| crystal | space group | case | theory | remark | surface energy [J/m²] |
|---|---|---|---|---|---|
| BaZr4S8 | R-3m | (0001) surface | r2SCAN+rVV10 | - | 0.42 |
| Ag5Au4Zn2 (101) | P2/m | - | r²SCAN | - | 0.94 |
| La6GaSi2 | P-62m | (11-21) surface | r2SCAN+rVV10 | - | 1.01 |
| Fe5Co6Al (001) | Immm | - | RPBE | - | 2.02 |
| LaCu4Ag (001) | Cmmm | - | r²SCAN | - | 1.22 |
| LaZn2PN4 (01-12) | P3121 | - | r²SCAN | - | 1.79 |
| Cu2SiSeS2 (010) | Imm2 | - | r²SCAN | - | 0.38 |
| BeZnSn2As4 (211) | I-4 | - | r2SCAN+rVV10 | - | 0.89 |
| TcFe12 (41-50) | R-3 | - | r²SCAN | - | 2.59 |
| HfSn15O32 | Fmmm | (001) surface | r²SCAN | - | 1.40 |
| ScCo (110) | Pm-3m | - | r²SCAN | - | 1.98 |
| Nd2SiS | Cmcm | (101) surface | r2SCAN+rVV10 | - | 1.01 |
| MgCd7Te8 (100) | F-43m | - | r2SCAN+rVV10 | - | 0.45 |
| BaCu2Zn3 (21-30) | P6/mmm | - | r2SCAN+rVV10 | - | 0.97 |
| BaSrSb3 | Pnna | (310) surface | r2SCAN+rVV10 | perhaps lowered by a distortion | 0.53 |
| Sc5Ru (101) | C2/m | - | r2SCAN+rVV10 | perhaps lowered by a distortion | 1.36 |
| AgCo7Ge8Te8 (010) | P1 | - | r²SCAN | - | 0.70 |
| Cd5SeS4 (100) | I-4m2 | - | r2SCAN+rVV10 | - | 0.56 |
| Mg3MnNi8 (10-14) | R3m | - | r²SCAN | - | 1.87 |
| MgMnGe (001) | P4/nmm | - | r²SCAN | - | 0.82 |
| CaIrCu (101) | Imma | - | r²SCAN | - | 1.18 |
| KAg3Te2 (11-2) | C2/m | - | r2SCAN+rVV10 | - | 0.42 |
| Hg8Cd3FeTe12 (110) | P1 | - | r2SCAN+rVV10 | - | 0.34 |
| CaCu6In6 (103) | Immm | - | r²SCAN | - | 0.95 |